According to DFT-PBEsol, L10 NiPt in P4/mmm, no. 123 has a ρph(300 K) along the most conductive axis of 4.18 μΩ-cm, an average transport spin polarization P (phonon scattering only) of 56 %, a magnitude of the average transport spin polarization (electron–phonon scattering only) of 56 % and a largest phonon-limited transport spin polarisation along any direction of 58 %.

At the r2SCAN+rVV10 level, a (010)-oriented surface of HfTa2Sb in Cmcm, no. 63 shows a specific surface energy of 1.44 J/m^2.